* Ta3Al2C (space group #213): PBEsol ΔH_f -0.48 eV/atom
* Mg2IrSn (space group #194): PBEsol ΔH_f -0.40 eV/atom
* Cu7Ag (space group #47): r²SCAN ΔH_f 0.05 eV/atom
* HfTa2N4 (space group #63): r²SCAN ΔH_f -1.44 eV/atom
* Na2MgSnTe4 (space group #23): r2SCAN+rVV10 ΔH_f -0.76 eV/atom
* Tl2CdSnTe4 (space group I-42m): HSE06+D3 ΔH_f -0.36 eV/atom
* MnAl2Si (space group #194): r2SCAN+rVV10 ΔH_f -0.20 eV/atom
* Y4Sb2O (space group #139): r²SCAN ΔH_f -1.63 eV/atom
* (NO2)7Sb8(PO2)F48 (space group Immm): optB86b-vdW ΔH_f -1.72 eV/atom
* Y4Al2N (space group #139): r2SCAN+rVV10 ΔH_f -0.76 eV/atom
* Ba4Zn (space group #139): r2SCAN+rVV10 ΔH_f -0.08 eV/atom
* La3Pd2Cu3 (space group Cmcm): r2SCAN+rVV10 ΔH_f -0.45 eV/atom